Calculated properties

Within hybrid DFT (HSE06), Ga4GeSb2Te (I-42m) (temperature: 300) is found to have a lattice thermal conductivity along c at 300 K by the Boltzmann equation in HSE06 of 12.07 W/(m K).
CuRhSnS4 (P4122) (temperature: 300) was studied in hybrid DFT (HSE06), where its lattice thermal conductivity along c at 300 K by the Boltzmann equation in HSE06 equals 6.24 W/(m K).
Lu2UO6 (Immm) (temperature: 300) was studied in hybrid DFT (HSE06), where its lattice thermal conductivity along c at 300 K by the Boltzmann equation in HSE06 equals 6.50 W/(m K).
BaTi(PO4)2 (C2/c, #15) (temperature: 300) was studied in hybrid DFT (HSE06), where its lattice thermal conductivity along c at 300 K by the Boltzmann equation in HSE06 equals 1.66 W/(m K).
Within hybrid DFT (HSE06), LiBO2 (I-42d, #122) (temperature: 300) is found to have a lattice thermal conductivity along c at 300 K by the Boltzmann equation in HSE06 of 38.25 W/(m K).
Within hybrid DFT (HSE06), Y3GaO6 (Cmc21, #36) (temperature: 300) is found to have a lattice thermal conductivity along c at 300 K by the Boltzmann equation in HSE06 of 6.22 W/(m K).
Within hybrid DFT (HSE06), Ag2CdSnSe3S (Pc) (temperature: 300) is found to have a lattice thermal conductivity along c at 300 K by the Boltzmann equation in HSE06 of 0.90 W/(m K).
Within hybrid DFT (HSE06), Cu2ZnSiTeS3 (Cm, #8) (temperature: 300) is found to have a lattice thermal conductivity along c at 300 K by the Boltzmann equation in HSE06 of 4.73 W/(m K).